Calculated properties

one-shot HSE06 on r²SCAN+rVV10 orbitals and geometries run on Pca2_1 ZrO2 (111) slab in vacuum (6 cation layers), polar axis along c, 1×2 cell of 92 Å² with 2 Al on Zr sites in the middle layers, 1 O vacancy, and 2 each of OH⁻ added on the positive face and H⁺ on the negative face (remark: not checked against measurements) finished: energy of solution with corundum consumed and monoclinic ZrO2 released = 1.613 eV per Al
HSE06 run on cubic yttrium oxide (#206), tin substitutional on yttrium, charge 0, spin 1/2, on the Y site with 6 O at a mean 2.28 Å, about S6 symmetry, nucleus: Y with 6 O at 2.28 to 2.29 Å, 5.3 Å from the atom with the most spin, mean of 6 alike (remark: this charge is never the stable one; the isotropic part lacks core polarization) finished: ⁸⁹Y HFC principal value (smallest in magnitude) = -1.72 MHz, ⁸⁹Y HFC principal value (middle in magnitude) = -1.75 MHz, ⁸⁹Y hyperfine A-tensor eigenvalue of largest magnitude = -1.89 MHz
r2SCAN run on interstitial H in amorphous SnO2, charge +1, as a hydroxyl whose O is bonded to Sn at 2.04 Å, Sn at 2.11 Å, with the next O 1.85 Å from H (remark: a learned potential made the glass; this method's wavenumbers just missed their lab check) finished: harmonic O-H stretching frequency = 3345 cm^-1, O-H bond length = 0.986 Å, Bader net charge on hydrogen = 0.67 e
HSE06 run on wurtzite AlN (P63mc), Si on Al's site next to a vacancy of Al, net spin 1 μB at charge -1 and 0 μB at charge -2, in a metastable form at charge -1 finished: generalised configuration coordinate offset ΔQ between the -1 and -2 charge states = 1.33 amu^½ Å, maximum atomic displacement between charge states -1 and -2 = 0.13 Å
r²SCAN on HSE06 geometries run on monoclinic hafnium oxide, strontium substitutional on hafnium next to the hydrogen interstitial, charge 0, spin 1/2, about C1 symmetry, nucleus: Sr with 7 O at 2.30 to 2.49 Å and 1 H at 2.75 Å, part of the defect, 2.36 Å from the atom with the most spin (remark: this charge is never the stable one) finished: atomic spin population (Voronoi partitioning) = 0.018 electrons
PBEsol ΔSCF on r²SCAN+rVV10 geometries run on Ge(100)-(2×1) with the dangling bond of every dimer atom saturated by one Cl, C atom (in C8H24HfN4; bonded to 3 H and N; C-N 1.48 Å; one of 2 alike) of reacted Hf(NMe2)4 (turned into C8H24ClHfN4 (with Cl from the slab, on Ge)), coverage = 0.78/nm2 (remark: its lab check passed, but had no case like this; other products may be lower) finished: binding energy E_b of the carbon 1s level with respect to the vacuum level of the surface without adsorbates (calibrated to one measured line) = 290.50 eV
r²SCAN on r²SCAN+rVV10 geometries run on Si(100)-(2×1) with the dangling bond of every dimer atom saturated by one F, O atom (in CO2; bonded to C) of reacted CO2 (inserted into a surface Si-Si bond), coverage = 0.85/nm2 (remark: other products may be lower; less sure, as electrons probably drifted into a level that the hole pulls down) finished: Q_Bader of O (final state, incl. core-hole charge) = -0.65 e, ΔN_Bader of the adsorbate (core-hole state minus ground state, overestimates charge transfer) = 0.47
r2SCAN run on cubic cobalt aluminide (#221), sheared along [1-11] on (110), cell otherwise free to relax finished: small-strain shear modulus = 125 GPa
rev-vdW-DF2 run on reaction Hf(N(CH3)2)4(NH)* → Hf(N(CH3)2)3(NH)* + N(CH3)2* on Hf/N-terminated HfN(100) finished: Hf-N bond length in the transition state (breaking bond) = 3.67 Å, magnitude of the TS imaginary frequency with the slab atoms held fixed = 139 cm^-1, Bader charge on the adsorbate in the transition state (net) = -1.54 e, zero-point energy correction to the forward activation energy = -0.04 eV
LAK on r²SCAN geometries run on non-crystalline In-Ga oxide of metal composition In:Ga = 2:1, O atom (bonded to 1 In and 2 Ga; 3.65 Å from the defect) at an O vacancy holding one H (charge -1; as H on metal; the missing O was bonded to 1 In and 2 Ga; nearest metals Ga at 1.8 Å, Ga at 2.0 Å, In at 2.4 Å, Ga at 2.8 Å and In at 3.1 Å) (remark: such values missed their lab check; a learned potential made the glass; it may ionize in a larger cell; metals trap two of the electrons, and in HSE06 such forms are almost never as stable as charge +1) finished: ¹⁷O NMR quadrupolar coupling parameter C_Q = 6.06 MHz
r2SCAN run on h-boron nitride, beryllium substitutional on boron next to the hydrogen interstitial, at the measured lattice, charge 0, Cs symmetry, atom: the defect's H, with 1 N as neighbours finished: highest local vibrational mode (LVM) frequency with only this atom allowed to move = 3199 cm^-1, single-atom vibrational frequency along the axis of intermediate stiffness with all other atoms frozen = 1073 cm^-1, lowest principal Einstein frequency of the atom with the rest of the lattice held fixed = 862 cm^-1
HSE06+D3(BJ)//r²SCAN+rVV10 run on isolated Pd adatom on the bare GaAs(110) surface, without surface reaction (remark: the same calculation in r2SCAN+rVV10 missed its lab check) finished: binding energy relative to the free atom (positive = bound) = 3.50 eV
HISS run on rutile titanium dioxide, rhodium substitutional on titanium, magnetic moment 2 μB in charge state +1 and 1 μB in charge state 0, metastable configuration in charge states +1 and 0 (remark: depends on the cell's size; such values missed their lab check) finished: vertical photoluminescence energy for electron capture at charge +1 = 2.32 eV, E_opt (vertical), electron photoionization to the conduction band from charge 0 = 3.97 eV
HSE06 on r²SCAN geometries run on non-crystalline In-Ga oxide of metal composition In:Ga = 1:1, Ga atom (bonded to 4 O; 3.96 Å from the defect) at interstitial H (charge +1; as a hydroxyl; nearest metals Ga at 2.4 Å, Ga at 2.7 Å, In at 2.8 Å, In at 2.8 Å and In at 2.8 Å) (remark: such values missed their lab check; a learned potential made the glass) finished: ⁷¹Ga quadrupole coupling C_Q (eQV_zz/h) = -26.9 MHz
HSE06 on r²SCAN geometries run on InSb (F-43m) at a substitutional Ca doping level of 4.5×10²⁰ cm⁻³ (In-site dopant fraction x = 3.12%), periodically arranged neutral impurities, cell dimensions from r2SCAN+rVV10 for the undoped crystal, no spin-orbit interaction (remark: not checked against measurements) finished: shift of the valence band maximum on doping, referenced to the host atomic cores = 0.032 eV, spectral weight retained by the valence band edge = 97 %, proportion of the VBM wavefunction residing on Ca = 1.1 %, CBM energy of the doped crystal relative to the pristine CBM, after alignment at the host cores = 0.102 eV, unfolded spectral weight of the conduction band minimum = 90 %, CBM weight on Ca = 0.1 %
HSE06 run on HfZrO4 (Pc), Mg on Hf's site next to W on Hf's site, polar orthorhombic phase, Hf and Zr in alternate (001) planes, charge +1, spin 1/2, about C1 symmetry, nucleus: Zr with 7 O at 2.02 to 2.28 Å, 2.28 Å from the atom with the most spin (remark: the isotropic part lacks core polarization) finished: ⁹¹Zr anisotropic hyperfine coupling constant b (A∥ = a + 2b) = -0.31 MHz
r2SCAN run on corundum (alumina), carbon substitutional on oxygen next to a gallium substitutional on aluminum, energetically preferred configuration in each charge state (remark: not checked against measurements) finished: (0/-) charge transition level above the VBM = 2.72 eV, ∂(ε(0/-1) − E_VBM)/∂P = 9 meV/GPa, linear pressure coefficient of E_CBM − ε(0/-1) = 41 meV/GPa
optB88-vdW//rev-vdW-DF2 run on elementary step CH3OH* → CH3* + OH* over Ru(0001) in the presence of 2.9 preadsorbed PF3 species per nm², surface cell area 1.02 nm² (remark: not checked against measurements) finished: reaction energy at infinite separation of the adsorbed species = -0.66 eV
HSE06 run on extra H₂O molecule, whole or dissociated into two OH groups, in amorphous In-Zn oxide (In:Zn = 2:1), mean over sites next to voids, E_F = E_CBM, referenced to gas-phase water (remark: a learned potential made the glass; not checked against measurements, and a related check on crystals missed; without dispersion) finished: E_form, q = 0, as two hydroxyl groups = -1.15 eV, E_form, q = 0, whole-molecule configuration = -0.51 eV
r2SCAN run on a-InGaZnO (In:Ga:Zn = 1:3:2), O atom (bonded to 2 Ga and 2 Zn; to 2 Ga and 1 Zn without the defect; 2.80 Å from the defect) at an O vacancy with one H 3.6 Å away (charge -1; as H on metal; the missing O was bonded to 1 Ga and 3 Zn; the metals nearest to the vacant site are Zn at 1.2 Å, Ga at 1.6 Å, Zn at 2.4 Å, Ga at 3.0 Å and Ga at 3.5 Å) (remark: such values missed their lab check; a learned potential made the glass; metals trap two of the electrons, and in HSE06 such forms are almost never as stable as charge +1) finished: ¹⁷O NMR quadrupolar coupling parameter C_Q = -2.94 MHz, EFG tensor asymmetry = 0.29
CCSD(T)//ωB97X-D3(BJ) run on gas-phase dissociative ionization e⁻ + B(CH2tBu)Cl2 → B(CH2tBu)Cl + Cl⁺ + 2 e⁻ (remark: not checked against measurements) finished: thermodynamic energy threshold E_thr at 0 K = 18.01 eV
HSE06 + one-dimensional multiphonon theory run on monoclinic zirconia (#14), vanadium substitutional on zirconium, total spin moment of 1 μB in the 0 charge state and 2 μB in the -1 charge state (remark: the carrier changes its orbital on the way; from an extrapolated curve; such values missed their lab check badly, and real capture can be far faster) finished: electron trapping cross-section at 300 K, direct multiphonon mechanism, trap charge 0 before capture = 4.9e-18 cm², electron trapping cross-section at 150 K, direct multiphonon mechanism, trap charge 0 before capture = 1.6e-18 cm², electron trapping cross-section at 450 K, direct multiphonon mechanism, trap charge 0 before capture = 1.7e-17 cm², nonradiative electron capture coefficient at 300 K, direct multiphonon emission, for a center initially in charge state 0 = 3.3e-11 cm³/s, E_a of the electron capture cross section around 300 K, defect initially in charge state 0 = 0.07 eV
BEEF-vdW on rescaled rev-vdW-DF2 geometries run on ferromagnetic Ni(100) with one Ni atom at a depth of 3.4 Å replaced by Sn (remark: the same calculation in rev-vdW-DF2 missed its lab check on pure metals) finished: substitutional formation energy of Sn on the Ni site relative to α-Sn and ferromagnetic bulk Ni = -0.10 eV, energy of segregation from the corresponding site 5.2 Å deep to this site (negative if favorable) = 0.01 eV
ωB97M-V/C-PCM//B3LYP-D4 run on reaction of the silicon oxynitride model cluster Si(NH2)(OH)2-OSiH3 with aqueous H2F3⁻ to break the Si–O bond, 3 additional explicit water molecules, 1 M etchant, associative mechanism (remark: this method missed its lab check) finished: ΔG of the reactant complex vs. separated reactants (25 °C) = 9.7 kJ/mol, G(TS1) − G(separated reactants) for Si–F formation at 25 °C = 34.8 kJ/mol, ΔG of the first intermediate (adduct) vs. separated reactants at 25 °C = -34.1 kJ/mol, ΔG(TS2, Si–F formation + H transfer) vs. separated reactants at 25 °C = 7.5 kJ/mol, Gibbs free energy of the second intermediate (adduct) relative to the separated reactants at 25 °C = -19.4 kJ/mol, ΔG(TS3, H transfer) vs. separated reactants at 25 °C = -7.3 kJ/mol